DFT results

OH-terminated amorphous SiO2 (4.1 OH nm⁻²), reaction O-[C3H9Si]* + MoO2Br2 → O-MoO2Br* + [C3H9Si]Br at a full inhibitor layer of (dimethylamino)trimethylsilane (bound by SiMe3(NMe2) + H* → SiC3H9* + C2H7N; 2.8 per nm²), less one molecule per cell,, 10 Pa gas pressure, 1.45 nm² cell by transition-state theory on rev-vdW-DF2//r2SCAN+rVV10 (remark: not checked against measurements; one patch of a glass that a learned potential made; the slab has a lower form; with estimated vibrations) → log10 of the site-normalized net reaction rate in s⁻¹ at 250 °C, with competing channels neglected -13.0, log10 of the site-normalized net reaction rate in s⁻¹ at 400 °C, with competing channels neglected -10.3, log10 of the site-normalized net reaction rate in s⁻¹ at 550 °C, with competing channels neglected -8.4